Simulation summary

hexagonal niobium disulfide in P63/mmc, sheet, 1-layer-thick film | LDA | D(E) averaged from about 0.2 eV below to about 0.2 eV above E_F: 0.853 states/eV per atom
PdTa2Te3Se3, sheet | PBE | average distance from each atom to its closest neighbor: 2.613 Å | thickness between the outermost atoms: 4.023 Å | cell parameter a: 3.498 Å | b: 19.70 Å | average nearest-neighbor distance around Te (CN = 3): 2.775 Å
CdBiO2Cl in P21/m, sheet, 1 layer | HSE06@PBE | calculated direct band gap: 4.354 eV
hexagonal Sn2CGe in P63mc | PET-OMat-S (machine-learned potential) | lowest optical phonon frequency at Γ (imaginary shown as negative): 29.59 cm⁻¹
monoclinic AlB2N2P in Cm, neutral P vacancy (VP), supercell size: 36 atoms, reference: pure elements | r²SCAN+D3(BJ) | ΔE_f: 3.3 eV
monoclinic ZrHfTiGeO8 in Pm | PBEsol | conduction-band effective mass: 1.56 m_e
wurtzite magnesium oxide, N atom occupying an O lattice site (NO), 4.17% N-doped | r2SCAN | calculated largest energy gap near the Fermi level: 2.006 eV | calculated energy of the lowest unoccupied state relative to the highest occupied state: 1.458 eV; vs measured: undoped MgO (rock-salt, Fm-3m): band gap 7.8 eV (approximate)
orthorhombic sulfur(001) surface in Cmmm, 15.5 Å thick film | PBE+D3(BJ) | γ_surf: 0.3 J m-2
tetragonal magnesium zinc oxide MgZn4O5(110) surface in I4/mmm, 8.5 Å thick film | r2SCAN | γ_surf: 0.9 J m-2
M'-YTaO4 in P2/c, (010) surface, 16.3 Å film | LDA (remark: doubtful: it includes the strain energy of another functional's geometry) | γ_surf: 1.1 J m-2
Hf4SeS3Te4, neutral antisite Se on the Te sublattice (SeTe) (site 1 of 2) in a sheet, supercell size: 36 atoms, reference: pure elements | MACE-MPA-0 (machine-learned potential) | ΔE_f: -0.7 eV
monoclinic BaSrZrRuO6 in Cm | PBE | E_form: -2.4 eV/atom
rhombohedral Si2GeSn(11-20) surface in R3m, film thickness: 6.2 Å, termination: H | PET-OMat-S (machine-learned potential) | γ (relative to bulk and molecular H2): 0.064 J m-2
Bi1 Na1 Se1 Te1 in P3m1, No. 156, cobalt substituting for sodium (5-fold site), 1 out of 8 | PBEsol | total magnetization of the cell: 2 Bohr magnetons | maximum local spin moment: 2.084 Bohr magnetons
rhombohedral magnesium zinc oxide MgZnO2(10-10) surface in R-3m, 5.3 Å thick film | PBE | average distance from each atom to its closest neighbor: 1.924 Å | film thickness (nucleus to nucleus): 5.773 Å | minimum atomic pair distance r_min: 1.868 Å
trigonal indium gallium selenide InGa3Se4 in P3m1, Zn atom occupying an In lattice site (ZnIn), 1 out of 4 | MACE-MPA-0+D3(BJ) (machine-learned potential) | ΔE_sub: 0.2 eV
trigonal GeBiSb3Te7 in P3m1, neutral Te vacancy (VTe) (site 6 of 7), supercell size: 36 atoms, reference: pure elements | r²SCAN+rVV10 (remark: doubtful: it includes the strain energy of another functional's geometry) | ΔE_f: 2.0 eV
monoclinic AlGa3B2P6 in Pm, neutral antisite P on the Ga sublattice (PGa) (site 3 of 3), periodic cell with 24 atoms | PBE | calculated energy of the lowest unoccupied state relative to the highest occupied state: 0.000 eV | calculated largest energy gap near the Fermi level: 0.225 eV
CoNiCu in I4mm | MACE-MPA-0 (machine-learned potential) | lowest optical phonon frequency at Γ (imaginary shown as negative): 148.0 cm⁻¹
tetragonal calcium lanthanum aluminum oxide CaLaAlO4(100) surface in I4mm, 9.3 Å thick film | r2SCAN | γ_surf: 1.5 J m-2
rhombohedral mercury zirconium sulfide HgZrS3(11-20) surface in R-3c, 9.9 Å thick film | MACE-MPA-0 (machine-learned potential) | γ_surf: 0.3 J m-2
Cd2HgSeTe2 in P3m1, (11-20) surface, 4.5 Å film | HSE06 | ionisation energy: 5.9 eV
Bi2SbAsSeTe5 in Pm | PET-MAD-S 1.6+D3(BJ) (machine-learned potential) | cell volume per atom: 32 A^3/atom
HfPtS4 in P2/m | PBE+D3(BJ) | cell volume per atom: 20 A^3/atom